First-principles data

[r2SCAN] KBiO2 (C2/c, No. 15): E_form = -1.50 eV per atom
[HSE06] HgZnGeS4 (P-42c, No. 112): E_form = -0.50 eV per atom
[r2SCAN] La2CuTiO6 (P2_1/c, No. 14): E_form = -3.08 eV per atom
[r2SCAN] TlAlF4 (thallium tetrafluoroaluminate) (I4/mcm, No. 140): E_form = -3.25 eV per atom
[PBE] SnS (stannous sulfide) (Pm-3m, No. 221): E_form = -0.14 eV per atom [experiment: SnS (Pnma): formation enthalpy = -100 kJ/mol (298 K)]
[r2SCAN+rVV10] LiDySe2 (R-3m, No. 166): E_form = -1.96 eV per atom
[r2SCAN+rVV10] SrMnO2 (P3121): E_form = -2.48 eV per atom
[r2SCAN] Sc2Sb (P4/nmm, No. 129): E_form = -0.90 eV per atom
[PBE] Rb3BeF5 (P-43m): E_form = -2.94 eV per atom
[r2SCAN] KZnBi (P6_3/mmc, No. 194): E_form = -0.39 eV per atom
[r2SCAN] Ti2TcZn (Fm-3m, No. 225): E_form = -0.40 eV per atom
[r2SCAN] Be3BrF5 (P1, No. 1): E_form = -3.08 eV per atom